Computed values

[DFT-HSE06] hexagonal germania, F(O)–P(Ge) complex (remark: F_O–P_Ge(0) has rearranged away from the named sites; the host may rearrange around P_Ge(-1)): pairing energy (energy cost of separating the pair) for n-type limit, E_F = E_c = 0.14 eV
[DFT-HSE06] rhombohedral LAO, Sr(La)–V(Al) complex (remark: a level of Sr_La–v_Al may be missing): pairing energy (energy cost of separating the pair) for E_F = E_v + E_g/2 = -0.39 eV, pairing energy (energy cost of separating the pair) for n-type limit, E_F = E_c = -0.39 eV
[PBE0] baddeleyite (zirconium dioxide), Ca(Zr)–N(O) complex (remark: the host may rearrange around N_O(+3)): pairing energy (energy cost of separating the pair) for Ca(Zr) (q = -2) + N(O) (q = +3) ⇌ (Ca(Zr)-N(O)) (q = +1) = 2.09 eV
[DFT-HSE06] theta-Al2O3 [C2/m], Si on Al's site next to a vacancy of O (remark: Si_Al–v_O(+3) is lower with its parts further apart): pairing energy (energy cost of separating the pair) for p-type limit, E_F = E_v = -1.13 eV
[DFT-HSE06] α-quartz silica, Al(Si)–C(O) complex (remark: Al_Si–C_O(-1) is lower with its parts further apart): pairing energy (energy cost of separating the pair) for E_F = E_v + E_g/2 = -0.42 eV